Relaxed structures from a DFT study of these cases:
- an N vacancy with added 2 F near the interface of Al2O3 on Al0.25Ga0.75N(0001)
- an N vacancy near the interface of Al2O3 on Al0.25Ga0.75N(0001)

They can include metastable forms and reference structures, such as a clean host or a free molecule. Learned potentials proposed many of the starting structures, and made any amorphous part.

A periodic cell (Al71F2Ga56H4N74O79, net moment 1 μB), relaxed in r2SCAN:
286
Lattice="11.4785 0 0 -0.4415 11.47 0 -0.3357 -0.4538 23.5157" pbc="T T T"
N 3.492 0.885 0.01
N 5.576 3.179 0.027
N 8.721 2.401 0.137
N 2.527 4.001 0.119
N 10.945 4.8 0.103
N 7.84 5.499 0.056
N 0.8 10.09 0.053
N 0.356 1.685 0.183
N 4.711 6.294 0.19
N 6.919 8.594 0.177
N 6.536 0.167 0.305
N 1.735 7.084 0.266
N 10.038 7.848 0.323
N 3.949 9.33 0.25
N 9.113 10.922 0.322
Al 5.175 1.46 0.717
Ga 2.181 2.18 0.716
Ga 10.474 3.011 0.733
Ga 7.351 3.723 0.674
Ga 4.321 4.47 0.753
Ga 1.216 5.26 0.793
Ga 9.569 6.003 0.802
Ga 6.537 6.766 0.774
Al 3.485 7.574 0.836
Ga 0.354 8.352 0.844
Al 5.667 9.839 0.849
Ga 2.563 10.625 0.753
Ga 10.956 11.342 0.792
Al 8.285 0.724 0.867
Ga 8.665 9.095 0.896
N 8.246 0.691 2.743
N 5.175 1.4 2.664
N 2.155 2.175 2.693
N 10.516 2.978 2.687
N 7.404 3.737 2.668
N 4.316 4.503 2.708
N 1.238 5.316 2.745
N 6.521 6.807 2.728
N 3.397 7.565 2.722
N 5.663 9.896 2.732
N 2.553 10.675 2.715
N 10.949 11.377 2.734
N 9.612 6.022 2.754
N 0.394 8.312 2.784
N 8.724 9.098 2.811
Al 6.513 0.184 3.315
Al 3.446 0.939 3.322
Ga 0.361 1.704 3.331
Ga 8.737 2.484 3.336
Ga 5.644 3.213 3.29
Ga 2.549 3.99 3.32
Ga 7.833 5.513 3.346
Ga 4.752 6.293 3.345
Ga 3.874 9.367 3.331
Ga 10.951 4.754 3.366
Al 1.684 7.054 3.367
Ga 10.069 7.814 3.373
Ga 6.952 8.587 3.4
Ga 0.805 10.121 3.38
Ga 9.167 10.899 3.381
N 6.548 0.173 5.211
N 5.66 3.248 5.244
N 3.419 0.907 5.255
N 0.309 1.73 5.292
N 8.79 2.487 5.297
N 2.552 3.999 5.275
N 10.935 4.717 5.328
N 7.818 5.563 5.301
N 4.8 6.329 5.307
N 1.673 7.051 5.268
N 10.039 7.852 5.325
N 3.851 9.393 5.284
N 0.828 10.135 5.328
N 9.184 10.847 5.337
N 6.993 8.575 5.354
Ga 5.233 1.456 5.817
Ga 8.303 0.69 5.911
Ga 2.085 2.225 5.886
Al 10.508 2.971 5.93
Ga 7.43 3.753 5.897
Ga 4.326 4.521 5.877
Ga 1.228 5.27 5.94
Ga 9.614 6.039 5.906
Al 6.535 6.82 5.903
Ga 3.436 7.595 5.916
Ga 0.35 8.337 5.929
Al 8.739 9.097 5.923
Ga 5.636 9.878 5.912
Al 2.555 10.62 5.883
Ga -0.081 -0.072 5.953
N 5.245 1.482 7.758
N 10.511 2.917 7.842
N 4.277 4.508 7.829
N 9.631 6.028 7.849
N 6.539 6.825 7.794
N 8.756 9.113 7.823
N 2.575 10.618 7.803
N -0.04 -0.036 7.92
N 8.307 0.719 7.877
N 2.064 2.249 7.892
N 7.462 3.724 7.853
N 1.266 5.238 7.924
N 3.442 7.656 7.879
N 0.355 8.334 7.881
N 5.58 9.896 7.874
Ga 3.456 0.966 8.158
Al 8.762 2.466 8.445
Ga 5.658 3.264 8.411
Ga 4.764 6.319 8.409
Ga 6.966 8.635 8.44
Ga 6.529 0.208 8.483
Al 0.336 1.706 8.533
Al 2.582 3.982 8.474
Ga 10.916 4.733 8.49
Ga 7.856 5.546 8.454
Ga 1.687 7.071 8.498
Ga 10.062 7.806 8.497
Al 3.855 9.409 8.501
Ga 0.815 10.107 8.544
Ga 9.211 10.894 8.496
F 3.824 1.15 10.032
N 8.772 2.487 10.334
N 4.771 6.295 10.334
N 5.651 3.329 10.357
N 2.66 3.979 10.404
N 7.83 5.569 10.407
N 10.04 7.76 10.448
N 6.927 8.716 10.379
N 3.821 9.473 10.424
N 9.236 10.883 10.448
N 6.505 0.21 10.471
N 0.264 1.712 10.486
N 10.878 4.711 10.464
N 1.701 7.053 10.477
N 0.819 10.007 10.51
Ga 7.443 3.77 10.916
Ga 1.225 5.246 10.881
Al 10.428 2.965 11.048
Al 4.397 4.578 10.99
Ga 6.512 6.88 10.951
Ga 3.504 7.596 10.994
Ga 8.742 9.114 11.008
Al 5.596 9.923 11.017
Ga 8.338 0.693 11.056
Ga 5.38 1.611 11.104
Ga 0.3 8.229 11.143
Ga -0.048 -0.18 11.209
Ga 1.888 2.412 11.206
Ga 9.549 6.017 11.181
Al 2.427 10.37 11.375
F 2.459 0.64 11.698
H 8.356 0.729 12.591
O 7.313 3.347 12.743
O 4.738 4.766 12.749
O 1.11 5.08 12.705
O 6.631 7.307 12.726
O 4.68 2.058 12.813
O 3.9 7.466 12.797
O 9.074 8.956 12.832
O 5.393 9.866 12.76
O 10.376 3.02 12.874
O 9.023 6.087 13.024
O -0.219 10.721 13.015
O 1.811 2.629 13.08
O 0.218 7.901 13.06
O 2.61 10.369 13.142
Al 5.675 3.404 13.642
Al 8.184 7.627 13.563
Al 0.434 3.696 13.735
Al 5.375 8.231 13.717
Al 8.741 2.84 13.756
Al 3.983 6.017 13.818
Al 0.829 6.423 13.808
Al 4.221 10.618 13.892
Al 3.267 2.214 13.994
Al 10.573 9.191 13.969
Al 1.156 11.094 14.253
O 8.681 1.264 14.628
O -0.352 5.335 14.612
O 2.4 6.172 14.668
O 5.523 0.397 14.803
O 4.148 3.554 14.849
Al 9.333 5.684 14.82
O 6.998 8.51 14.765
O 5.13 6.708 14.927
O 4.378 9.235 14.948
O 3.067 0.716 14.958
O 9.616 7.579 15.005
O 0.445 0.769 15.099
O 6.685 2.901 15.081
O 9.028 3.931 15.068
O 9.463 10.184 15.131
O 0.707 9.606 15.169
Al 10.166 0.436 15.272
Al 7.035 1.067 15.433
O 0.824 3.362 15.449
O 7.539 5.825 15.553
Al 7.998 9.525 15.86
Al 6.518 7.202 16.034
Al 7.495 4.117 16.199
Al 4.495 0.757 16.347
Al -0.117 4.737 16.379
Al 2.356 6.35 16.439
O 7.242 10.991 16.41
Al 0.541 1.921 16.571
Al 4.346 3.865 16.599
Al 4.049 9.006 16.618
O 10.293 1.284 16.789
O 9.754 5.677 16.837
O 2.52 8.095 16.753
Al 0.979 9.084 16.81
O 0.733 6.16 16.885
Al 9.648 7.462 16.928
O 6.137 1.335 17.029
O 7.988 8.154 17
O 3.797 2.265 17.124
O 5.926 4.409 17.24
O 3.26 5.109 17.303
O 5.32 7.9 17.25
O 10.794 8.768 17.332
O 3.936 10.665 17.295
O -0.223 3.404 17.588
O 8.479 3.697 17.685
Al 7.146 0.286 17.933
O 1.501 1.319 18.009
Al 9.6 2.381 17.97
O 1.566 9.8 18.38
Al 9.071 5.242 18.579
O 8.471 1.1 18.653
Al 3.253 2.228 18.812
O 9.717 7.103 18.884
Al 5.069 7.563 18.973
Al 10.262 9.198 19.003
Al 1.51 -0.091 19.113
Al 5.883 4.533 19.067
O 5.886 10.7 19.086
O 2.093 3.584 19.216
O 3.743 8.726 19.247
O 8.666 10.018 19.204
Al 4.072 10.571 19.221
O -0.643 10.913 19.194
Al 2.915 5.21 19.255
O 4.639 5.904 19.323
Al 0.267 3.346 19.358
O 1.682 6.555 19.363
O 3.391 0.524 19.473
O 10.54 2.048 19.5
O 4.774 3.178 19.524
O 10.634 4.833 19.524
Al 1.946 8.358 19.533
Al 9.83 0.378 19.565
O 7.517 5.125 19.579
Al -0.184 6.568 19.707
Al 7.095 9.602 19.724
O 6.503 8.003 19.811
O 0.119 8.421 19.963
O 1.577 -0.349 21.022
O 6.702 1.982 21.205
O 0.536 3.509 21.228
O 3.028 5.033 21.177
O 3.978 10.525 21.186
O 9.275 0.518 21.287
O 2.05 8.583 21.345
O 3.394 2.199 21.427
Al 5.215 2.84 21.419
O 5.783 4.666 21.412
Al 3.176 0.374 21.549
O 8.92 3.762 21.465
Al 7.58 5.044 21.516
O 10.82 6.289 21.468
O 7.217 9.678 21.494
O 8.015 6.839 21.602
O 4.815 7.555 21.582
O 10.006 9.193 21.604
Al 0.469 9.511 21.626
Al 10.58 4.463 21.703
Al 8.321 2.032 21.758
Al 2.228 3.547 21.757
Al 4.46 5.807 21.839
Al 6.622 7.988 21.754
Al 3.669 8.92 21.907
Al 9.623 7.456 22.013
Al 8.733 10.389 22.023
H 0.018 1.21 22.677
H 6.229 -0.304 22.795
H 1.364 6.653 22.761

A periodic cell (Al71F2Ga56H4N74O79, net moment 1 μB), relaxed in r2SCAN:
286
Lattice="11.4785 0 0 -0.4415 11.47 0 -0.3357 -0.4538 23.5157" pbc="T T T"
N 3.492 0.885 0.01
N 5.576 3.179 0.027
N 8.721 2.401 0.137
N 2.527 4.001 0.119
N 10.945 4.8 0.103
N 7.84 5.499 0.056
N 0.8 10.09 0.053
N 0.356 1.685 0.183
N 4.711 6.294 0.19
N 6.919 8.594 0.177
N 6.536 0.167 0.305
N 1.735 7.084 0.266
N 10.038 7.848 0.323
N 3.949 9.33 0.25
N 9.113 10.922 0.322
Al 5.175 1.46 0.717
Ga 2.18 2.18 0.716
Ga 10.474 3.01 0.733
Ga 7.35 3.723 0.674
Ga 4.321 4.47 0.753
Ga 1.216 5.26 0.793
Ga 9.569 6.003 0.802
Ga 6.537 6.766 0.774
Al 3.485 7.574 0.836
Ga 0.354 8.352 0.844
Al 5.667 9.839 0.849
Ga 2.563 10.625 0.753
Ga 10.956 11.342 0.792
Al 8.285 0.723 0.867
Ga 8.665 9.094 0.896
N 8.246 0.691 2.743
N 5.175 1.4 2.664
N 2.155 2.175 2.693
N 10.516 2.978 2.687
N 7.404 3.737 2.668
N 4.316 4.503 2.708
N 1.238 5.316 2.745
N 6.521 6.807 2.728
N 3.397 7.565 2.722
N 5.663 9.896 2.732
N 2.553 10.675 2.715
N 10.949 11.377 2.734
N 9.612 6.022 2.755
N 0.394 8.312 2.784
N 8.723 9.098 2.811
Al 6.513 0.184 3.315
Al 3.446 0.938 3.322
Ga 0.361 1.704 3.332
Ga 8.737 2.484 3.336
Ga 5.644 3.213 3.29
Ga 2.549 3.99 3.32
Ga 7.833 5.512 3.346
Ga 4.752 6.293 3.346
Ga 3.874 9.367 3.331
Ga 10.951 4.754 3.366
Al 1.684 7.053 3.367
Ga 10.069 7.814 3.373
Ga 6.952 8.587 3.4
Ga 0.805 10.121 3.38
Ga 9.166 10.899 3.381
N 6.548 0.173 5.211
N 5.66 3.248 5.244
N 3.418 0.907 5.255
N 0.309 1.73 5.292
N 8.79 2.487 5.297
N 2.552 3.999 5.275
N 10.935 4.717 5.328
N 7.818 5.563 5.301
N 4.8 6.329 5.307
N 1.672 7.05 5.269
N 10.039 7.852 5.325
N 3.851 9.393 5.284
N 0.828 10.135 5.328
N 9.184 10.846 5.337
N 6.992 8.575 5.354
Ga 5.233 1.456 5.817
Ga 8.303 0.69 5.911
Ga 2.084 2.225 5.886
Al 10.508 2.971 5.93
Ga 7.43 3.753 5.897
Ga 4.326 4.521 5.877
Ga 1.228 5.27 5.94
Ga 9.614 6.039 5.906
Al 6.535 6.82 5.903
Ga 3.436 7.595 5.917
Ga 0.349 8.337 5.929
Al 8.739 9.097 5.923
Ga 5.636 9.878 5.912
Al 2.555 10.62 5.883
Ga -0.082 -0.073 5.953
N 5.245 1.482 7.758
N 10.511 2.917 7.842
N 4.277 4.508 7.829
N 9.631 6.028 7.849
N 6.539 6.825 7.794
N 8.756 9.113 7.823
N 2.575 10.618 7.803
N -0.04 -0.036 7.92
N 8.307 0.719 7.877
N 2.064 2.249 7.892
N 7.462 3.724 7.853
N 1.266 5.238 7.924
N 3.442 7.655 7.879
N 0.355 8.334 7.881
N 5.58 9.896 7.874
Ga 3.456 0.966 8.158
Al 8.762 2.466 8.445
Ga 5.658 3.264 8.411
Ga 4.764 6.319 8.409
Ga 6.966 8.635 8.44
Ga 6.529 0.208 8.483
Al 0.336 1.706 8.533
Al 2.582 3.982 8.474
Ga 10.916 4.733 8.49
Ga 7.856 5.546 8.454
Ga 1.687 7.071 8.498
Ga 10.061 7.806 8.497
Al 3.854 9.409 8.501
Ga 0.815 10.107 8.544
Ga 9.21 10.894 8.496
F 3.824 1.15 10.033
N 8.772 2.487 10.334
N 4.771 6.294 10.334
N 5.651 3.329 10.357
N 2.659 3.979 10.404
N 7.83 5.569 10.407
N 10.04 7.76 10.448
N 6.927 8.716 10.379
N 3.821 9.473 10.424
N 9.236 10.883 10.448
N 6.505 0.21 10.471
N 0.264 1.712 10.486
N 10.878 4.71 10.464
N 1.701 7.053 10.477
N 0.819 10.007 10.51
Ga 7.443 3.77 10.916
Ga 1.225 5.246 10.881
Al 10.428 2.965 11.048
Al 4.397 4.578 10.99
Ga 6.512 6.88 10.951
Ga 3.503 7.596 10.994
Ga 8.742 9.114 11.008
Al 5.596 9.923 11.017
Ga 8.338 0.693 11.056
Ga 5.38 1.611 11.104
Ga 0.299 8.229 11.143
Ga -0.048 -0.181 11.209
Ga 1.888 2.411 11.205
Ga 9.549 6.017 11.18
Al 2.427 10.37 11.375
F 2.458 0.639 11.698
H 8.356 0.729 12.591
O 7.313 3.347 12.743
O 4.738 4.766 12.749
O 1.11 5.08 12.705
O 6.631 7.307 12.726
O 4.68 2.058 12.813
O 3.9 7.467 12.797
O 9.074 8.956 12.832
O 5.393 9.866 12.76
O 10.376 3.02 12.874
O 9.023 6.087 13.024
O -0.219 10.721 13.015
O 1.811 2.629 13.08
O 0.218 7.901 13.06
O 2.611 10.369 13.142
Al 5.675 3.404 13.642
Al 8.184 7.627 13.563
Al 0.434 3.696 13.735
Al 5.375 8.231 13.717
Al 8.741 2.84 13.756
Al 3.983 6.017 13.818
Al 0.829 6.423 13.807
Al 4.221 10.618 13.892
Al 3.267 2.214 13.994
Al 10.573 9.191 13.969
Al 1.156 11.094 14.253
O 8.681 1.264 14.628
O -0.352 5.335 14.612
O 2.4 6.172 14.668
O 5.523 0.397 14.803
O 4.148 3.554 14.849
Al 9.333 5.684 14.82
O 6.998 8.51 14.765
O 5.13 6.708 14.927
O 4.378 9.235 14.948
O 3.066 0.716 14.959
O 9.616 7.578 15.005
O 0.445 0.769 15.099
O 6.685 2.901 15.081
O 9.028 3.931 15.068
O 9.463 10.184 15.131
O 0.707 9.606 15.169
Al 10.166 0.436 15.272
Al 7.035 1.067 15.434
O 0.824 3.362 15.449
O 7.539 5.825 15.553
Al 7.998 9.525 15.86
Al 6.518 7.201 16.034
Al 7.495 4.117 16.2
Al 4.495 0.757 16.347
Al -0.117 4.737 16.379
Al 2.356 6.35 16.439
O 7.241 10.991 16.41
Al 0.541 1.92 16.57
Al 4.346 3.865 16.599
Al 4.048 9.006 16.618
O 10.293 1.284 16.789
O 9.754 5.677 16.837
O 2.52 8.095 16.752
Al 0.979 9.084 16.81
O 0.733 6.16 16.884
Al 9.648 7.462 16.927
O 6.137 1.335 17.029
O 7.988 8.154 17
O 3.797 2.265 17.124
O 5.926 4.408 17.24
O 3.26 5.109 17.303
O 5.32 7.9 17.25
O 10.794 8.768 17.332
O 3.936 10.665 17.295
O -0.223 3.404 17.588
O 8.479 3.697 17.685
Al 7.146 0.286 17.933
O 1.501 1.319 18.009
Al 9.6 2.381 17.97
O 1.566 9.8 18.38
Al 9.071 5.242 18.579
O 8.471 1.1 18.653
Al 3.253 2.228 18.812
O 9.717 7.103 18.884
Al 5.069 7.563 18.973
Al 10.262 9.198 19.003
Al 1.51 -0.091 19.113
Al 5.883 4.533 19.067
O 5.886 10.7 19.086
O 2.093 3.584 19.216
O 3.743 8.726 19.247
O 8.666 10.018 19.204
Al 4.072 10.571 19.221
O -0.643 10.913 19.194
Al 2.915 5.21 19.255
O 4.638 5.904 19.323
Al 0.267 3.346 19.358
O 1.682 6.555 19.363
O 3.391 0.524 19.473
O 10.54 2.048 19.499
O 4.774 3.178 19.524
O 10.634 4.833 19.524
Al 1.946 8.358 19.533
Al 9.83 0.378 19.565
O 7.517 5.124 19.579
Al -0.184 6.568 19.707
Al 7.095 9.602 19.724
O 6.503 8.002 19.811
O 0.119 8.42 19.963
O 1.577 -0.349 21.022
O 6.701 1.982 21.205
O 0.535 3.509 21.228
O 3.028 5.032 21.177
O 3.978 10.525 21.186
O 9.275 0.517 21.288
O 2.05 8.583 21.346
O 3.393 2.199 21.427
Al 5.215 2.84 21.419
O 5.783 4.665 21.412
Al 3.176 0.373 21.549
O 8.92 3.762 21.465
Al 7.58 5.043 21.517
O 10.82 6.289 21.468
O 7.217 9.678 21.494
O 8.015 6.839 21.602
O 4.815 7.555 21.582
O 10.006 9.193 21.604
Al 0.469 9.511 21.626
Al 10.58 4.462 21.703
Al 8.321 2.032 21.758
Al 2.228 3.547 21.757
Al 4.46 5.807 21.839
Al 6.621 7.988 21.754
Al 3.669 8.92 21.907
Al 9.622 7.456 22.014
Al 8.733 10.389 22.023
H 0.018 1.21 22.677
H 6.229 -0.304 22.795
H 1.364 6.653 22.761

A periodic cell (Al71F2Ga56H4N74O79, net moment 1 μB), relaxed in r2SCAN:
286
Lattice="11.4785 0 0 -0.4415 11.47 0 -0.3357 -0.4538 23.5157" pbc="T T T"
N 3.492 0.885 0.02
N 5.577 3.175 0.042
N 8.723 2.399 0.147
N 2.527 3.996 0.124
N 10.948 4.796 0.11
N 7.842 5.496 0.067
N 0.799 10.09 0.062
N 0.358 1.681 0.195
N 4.712 6.29 0.199
N 6.921 8.593 0.182
N 6.537 0.164 0.315
N 1.738 7.077 0.273
N 10.039 7.843 0.327
N 3.948 9.33 0.254
N 9.111 10.92 0.325
Al 5.176 1.456 0.726
Ga 2.184 2.176 0.724
Ga 10.476 3.006 0.74
Ga 7.35 3.718 0.682
Ga 4.322 4.463 0.761
Ga 1.219 5.251 0.801
Ga 9.571 5.997 0.805
Ga 6.539 6.763 0.775
Al 3.489 7.57 0.839
Ga 0.356 8.347 0.842
Ga 2.565 10.621 0.757
Ga 10.954 11.337 0.798
Al 8.285 0.72 0.876
Ga 8.666 9.091 0.895
Al 5.667 9.835 0.854
N 5.179 1.382 2.676
N 2.163 2.157 2.705
N 10.523 2.96 2.697
N 7.405 3.716 2.683
N 4.322 4.478 2.723
N 6.528 6.787 2.733
N 3.405 7.545 2.728
N 5.669 9.882 2.741
N 2.561 10.658 2.724
N 10.956 11.362 2.744
N 8.249 0.675 2.755
N 1.247 5.292 2.756
N 9.619 6.001 2.76
N 0.403 8.293 2.784
N 8.732 9.081 2.812
Al 6.515 0.17 3.332
Al 3.454 0.92 3.336
Ga 0.371 1.689 3.344
Ga 8.744 2.467 3.348
Ga 5.648 3.185 3.312
Ga 2.557 3.967 3.34
Ga 4.76 6.268 3.348
Ga 3.881 9.347 3.335
Ga 10.958 4.734 3.374
Ga 7.84 5.49 3.352
Al 1.691 7.032 3.369
Ga 10.078 7.794 3.369
Ga 6.959 8.566 3.396
Ga 0.813 10.101 3.382
Ga 9.172 10.882 3.384
N 6.548 0.153 5.233
N 3.428 0.874 5.271
N 0.329 1.707 5.308
N 8.802 2.461 5.308
N 5.666 3.197 5.274
N 2.564 3.959 5.299
N 10.947 4.685 5.335
N 7.83 5.523 5.307
N 4.811 6.283 5.308
N 1.682 7.015 5.268
N 10.055 7.817 5.319
N 7.006 8.539 5.346
N 3.864 9.356 5.288
N 0.842 10.104 5.329
N 9.195 10.82 5.338
Ga 8.313 0.664 5.919
Ga 5.224 1.413 5.879
Ga 2.106 2.181 5.926
Al 10.519 2.941 5.949
Ga 7.435 3.715 5.92
Ga 4.342 4.477 5.903
Ga 1.238 5.236 5.95
Ga 9.626 6.006 5.91
Al 6.548 6.782 5.899
Ga 3.449 7.549 5.909
Ga 0.364 8.305 5.926
Al 8.754 9.061 5.911
Ga 5.656 9.844 5.908
Al 2.571 10.586 5.893
Ga -0.065 -0.099 5.95
N 5.223 1.412 7.847
N 9.648 5.99 7.85
N 6.555 6.777 7.784
N 8.782 9.062 7.8
N 2.603 10.554 7.805
N -0.014 -0.066 7.906
N 8.327 0.686 7.873
N 2.095 2.191 7.945
N 10.524 2.883 7.86
N 7.46 3.675 7.874
N 4.301 4.444 7.851
N 1.278 5.196 7.924
N 3.462 7.582 7.86
N 0.378 8.295 7.877
N 5.617 9.845 7.857
Ga 3.453 0.881 8.28
Ga 4.789 6.257 8.415
Ga 6.998 8.581 8.426
Ga 6.565 0.15 8.515
Al 8.772 2.429 8.479
Ga 5.666 3.194 8.483
Al 2.597 3.949 8.509
Ga 10.93 4.698 8.509
Ga 7.872 5.505 8.454
Ga 1.705 7.027 8.503
Ga 10.087 7.768 8.497
Al 3.901 9.324 8.469
Ga 0.831 10.072 8.529
Ga 9.233 10.848 8.465
Al 0.343 1.669 8.568
F 3.732 0.44 10.288
N 4.809 6.215 10.33
N 8.769 2.47 10.363
N 5.654 3.217 10.428
N 2.651 3.996 10.41
N 7.86 5.549 10.394
N 10.109 7.738 10.445
N 6.987 8.644 10.357
N 3.917 9.318 10.367
N 9.296 10.809 10.379
N 6.596 0.123 10.455
N 0.26 1.687 10.504
N 10.892 4.687 10.475
N 1.716 7.03 10.474
N 0.908 10.046 10.495
Ga 7.453 3.765 10.941
Ga 1.235 5.215 10.905
Al 4.391 4.507 11.013
Ga 6.533 6.831 10.958
Ga 3.536 7.514 10.978
Ga 8.791 9.075 10.975
Al 5.663 9.845 10.981
Ga 8.441 0.641 11.123
Al 10.439 2.939 11.083
Ga 0.366 8.255 11.144
Al 2.611 10.432 11.144
Ga -0.029 -0.177 11.185
Ga 2.018 2.284 11.205
Ga 9.576 6.004 11.182
Ga 5.608 1.527 11.362
H 9.178 0.715 12.497
O 4.719 4.816 12.749
O 1.124 5.09 12.733
O 6.619 7.313 12.722
O 5.378 9.839 12.716
F 6.827 1.133 12.768
O 4.574 2.181 12.842
O 7.336 3.607 12.791
O 3.856 7.452 12.793
O 9.081 8.979 12.81
O 10.358 3.095 12.892
O 2.674 10.819 12.88
O 9.042 6.133 13.011
O -0.191 10.749 12.981
O 1.747 2.575 13.095
O 0.241 7.941 13.06
Al 8.176 7.66 13.549
Al 5.657 3.481 13.64
Al 0.421 3.7 13.738
Al 5.331 8.231 13.693
Al 8.713 2.904 13.757
Al 3.942 6.013 13.849
Al 0.816 6.445 13.814
Al 4.226 10.675 13.798
Al 10.581 9.256 13.935
Al 3.219 2.296 14.033
Al 1.556 -0.218 14.23
O 8.644 1.336 14.64
O -0.371 5.383 14.628
O 2.366 6.216 14.703
O 6.966 8.547 14.744
O 5.417 0.408 14.824
Al 9.312 5.718 14.816
O 4.084 3.681 14.865
O 5.1 6.755 14.924
O 4.253 9.273 14.856
O 2.966 0.819 15.027
O 9.591 7.615 15
O 0.355 0.858 15.053
O 6.629 2.954 15.078
O 9.015 3.967 15.093
O 0.757 9.727 15.146
O 9.456 10.224 15.1
Al 10.097 0.489 15.269
Al 6.964 1.105 15.347
O 0.816 3.407 15.461
O 7.514 5.86 15.541
Al 7.988 9.555 15.826
Al 6.501 7.242 16.018
Al 7.472 4.149 16.198
Al 4.436 0.786 16.346
Al -0.149 4.763 16.383
O 7.214 11.017 16.356
Al 2.31 6.383 16.471
Al 4.011 9.042 16.55
Al 0.506 1.95 16.565
Al 4.324 3.92 16.613
O 10.27 1.283 16.815
O 9.722 5.714 16.845
O 2.484 8.134 16.752
Al 0.976 9.174 16.793
O 0.7 6.164 16.944
Al 9.636 7.5 16.917
O 6.104 1.355 16.992
O 7.972 8.195 16.985
O 3.784 2.317 17.136
O 5.289 7.956 17.222
O 5.909 4.457 17.251
O 3.243 5.161 17.333
O 10.794 8.81 17.307
O 3.899 10.679 17.28
O -0.261 3.421 17.586
O 8.45 3.722 17.692
Al 7.121 0.307 17.88
O 1.474 1.348 18.008
Al 9.562 2.396 17.971
O 1.556 9.841 18.387
O 8.435 1.106 18.647
Al 9.057 5.265 18.574
Al 3.247 2.26 18.818
O 9.715 7.149 18.882
Al 5.051 7.596 18.946
Al 10.254 9.216 18.99
Al 1.491 -0.057 19.119
Al 5.875 4.564 19.074
O 5.868 10.72 19.054
O 2.079 3.608 19.227
O 8.657 10.031 19.21
Al 4.053 10.588 19.198
O -0.658 10.934 19.202
Al 2.904 5.238 19.265
O 4.634 5.936 19.339
O 3.728 8.746 19.263
Al 0.245 3.359 19.351
O 1.678 6.582 19.382
O 3.379 0.55 19.47
O 10.503 2.071 19.505
O 4.77 3.205 19.537
O 10.62 4.857 19.524
Al 1.933 8.387 19.532
Al 9.805 0.392 19.556
O 7.511 5.148 19.591
Al -0.189 6.59 19.697
Al 7.074 9.632 19.714
O 6.482 8.028 19.801
O 0.111 8.448 19.961
O 1.566 -0.325 21.033
O 6.699 1.997 21.22
O 0.526 3.516 21.229
O 3.021 5.046 21.189
O 3.972 10.544 21.186
O 9.266 0.526 21.29
O 3.393 2.21 21.438
Al 5.212 2.853 21.419
O 5.78 4.678 21.425
O 2.04 8.605 21.352
O 8.916 3.774 21.476
Al 7.577 5.053 21.52
O 10.818 6.302 21.468
O 7.203 9.693 21.491
Al 3.173 0.385 21.551
O 8.008 6.851 21.607
O 4.812 7.568 21.6
O 10.001 9.201 21.619
Al 0.46 9.527 21.626
Al 10.577 4.475 21.703
Al 6.614 8.001 21.745
Al 8.321 2.041 21.763
Al 2.221 3.556 21.755
Al 4.457 5.819 21.842
Al 3.664 8.934 21.901
Al 9.619 7.464 22.015
Al 8.725 10.396 22.021
H 0.023 1.205 22.689
H 6.23 -0.306 22.805
H 1.366 6.642 22.768
